Crystal  Symmetry  Case  Theory  Result
HfZr4Zn3  P4/mmm  Ti substituting for Zr (next to 4 Hf, 4 Zn and 4 Zr), 1 in 16  HSE03  electronic density of states near the Fermi level (within about 0.4 eV) 0.654 states/eV per atom
SnAg₃Y₃Se₈  #166  -  PBEsol  electronic density of states near the Fermi level (within about 0.4 eV) 0.245 states/eV per atom
MoZrN₂  #148  substitutional scandium on the zirconium site (site 2 of 2), 1 of 12 replaced  r2SCAN  electronic density of states near the Fermi level (within about 0.4 eV) 0.307 states/eV per atom
PdRuYSi₂  #119  substitutional lead on the silicon site, 1 of 10 replaced  r2SCAN+SOC  electronic density of states near the Fermi level (within about 0.4 eV) 0.446 states/eV per atom
W₄NbS₈Se₂  #8  -  r2SCAN+rVV10  electronic density of states near the Fermi level (within about 0.4 eV) 0.237 states/eV per atom
Al₃Pt₂  #164  substitutional yttrium on the platinum site, 1 of 12 replaced  HSEsol  electronic density of states near the Fermi level (within about 0.4 eV) 0.143 states/eV per atom
GaVMgO₄  #74  neutral native oxygen interstitial, 28 atoms per supercell  PBEsol  electronic density of states near the Fermi level (within about 0.4 eV) 0.253 states/eV per atom; spin polarization ratio near the Fermi energy 76.33 %; net spin magnetic moment per cell 3.999 Bohr magnetons; highest spin moment of any atom 1.464 Bohr magnetons
Al₄Pt₃Rh  #146  -  vdW-DF-cx  electronic density of states near the Fermi level (within about 0.4 eV) 0.413 states/eV per atom
AlV₁₅  #221  -  r2SCAN+rVV10  electronic density of states near the Fermi level (within about 0.4 eV) 1.375 states/eV per atom
Ga₂AgSe₄  #111  -  r2SCAN  electronic density of states near the Fermi level (within about 0.4 eV) 0.423 states/eV per atom
PdCu2In  P4/mmm  neutral In vacancy, 32-atom cell  PBEsol  electronic density of states near the Fermi level (within about 0.4 eV) 0.331 states/eV per atom
Ni₃RuLa₂Si₄  #115  substitutional copper on the nickel site (4-fold site), 8.33% Cu-doped  r2SCAN+rVV10  electronic density of states near the Fermi level (within about 0.4 eV) 0.475 states/eV per atom
SrPdZnGa  R3m  Hf substituting for Sr, 1 in 8  rMS-RPBEl  electronic density of states near the Fermi level (within about 0.4 eV) 0.467 states/eV per atom
TiWHf₂O₈  #5  -  PBEsol  electronic density of states near the Fermi level (within about 0.4 eV) 0.444 states/eV per atom; spin polarization ratio near the Fermi energy 49.83 %; highest spin moment of any atom 0.635 Bohr magnetons
Cu₂AgCd₃Mg₂  #21  -  HSE06  electronic density of states near the Fermi level (within about 0.4 eV) 0.234 states/eV per atom
A15 SnNb₃  -  substitutional antimony on the tin site, 1 of 8 replaced  r2SCAN  electronic density of states near the Fermi level (within about 0.4 eV) 1.078 states/eV per atom
CuHf₅Sb₃  #193  neutral hafnium vacancy (7-fold site), 36 atoms per supercell  r2SCAN+D3(BJ)-ATM  electronic density of states near the Fermi level (within about 0.4 eV) 0.537 states/eV per atom
Sr2Au3Ga4Bi  P-4m2  -  HSE06  electronic density of states near the Fermi level (within about 0.4 eV) 0.323 states/eV per atom
BaSi₂  #191  -  r2SCAN+SOC  electronic density of states near the Fermi level (within about 0.4 eV) 0.527 states/eV per atom
Mg₆SrGe₂  #123  substitutional gallium on the germanium site, 1 of 8 replaced  BEEF-vdW  electronic density of states near the Fermi level (within about 0.4 eV) 0.350 states/eV per atom
A15 RhNb₃  -  -  r2SCAN-L  electronic density of states near the Fermi level (within about 0.4 eV) 0.908 states/eV per atom
CrNb₂  #139  neutral boron in an interstitial position, 27 atoms per supercell  r2SCAN  electronic density of states near the Fermi level (within about 0.4 eV) 0.919 states/eV per atom
MgRh2ZnGa2  P-3m1  neutral Zn-on-Mg antisite, 36-atom cell  r2SCAN  electronic density of states near the Fermi level (within about 0.4 eV) 0.390 states/eV per atom
W2Mo  C2/m  -  r2SCAN-L  electronic density of states near the Fermi level (within about 0.4 eV) 0.494 states/eV per atom